Computed values

formula & symmetry & system & method & remark & result \\
\hline
Tm2NpN4 & Pbam & - & r2SCAN & 4f levels left out & heat of formation with spin-orbit effects included -1.833 eV per atom \\
YCo & R-3m & - & r²SCAN with spin–orbit coupling & - & magnetocrystalline anisotropy K 0.31 MJ/m³; magnetocrystalline anisotropy energy 0.087 meV per magnetic atom \\
Yb3Ir4Ge13 & Pm-3n & - & r2SCAN & - & electric field gradient V_zz at Ir 6.56 ×10²¹ V/m²; quadrupole asymmetry parameter for iridium 0.00; magnitude of e²qQ/h at the Ir site 129 MHz; highest nuclear quadrupole resonance frequency of iridium 64.7 MHz \\
AuSbS3 & P21/c & Mössbauer hyperfine parameters of 197Au & r²SCAN+rVV10 & - & quadrupole splitting ΔE_Q of Au 1.43 mm/s; electric field gradient V_zz at Au 12.8 ×10²¹ V/m²; quadrupole asymmetry parameter for gold 0.59 \\
C28H26Si2 & P-1 & - & r²SCAN+rVV10 shifted to the HSE06 gap & - & index of refraction at 589 nm 1.23 \\
BaSr2O3 & Immm & lanthanum substituting for barium (La_Ba), at the allowed chemical potentials that minimize its formation energy & r²SCAN with HSE06 band edges & further charges may be stable & E_f(q = +1, E_F = E_VBM) -3.39 eV; E_f(q = 0, E_F = E_VBM) 0.53 eV \\
Y3Mg3PtZn2 & P-62m & - & r2SCAN & - & electric field gradient V_zz at Pt 3.78 ×10²¹ V/m²; quadrupole asymmetry parameter for platinum 0.00 \\
antiperovskite MgCo3C & - & - & r²SCAN with spin–orbit coupling & - & magnetocrystalline anisotropy K -1.39 MJ/m³; magnetocrystalline anisotropy energy -0.23 meV per magnetic atom \\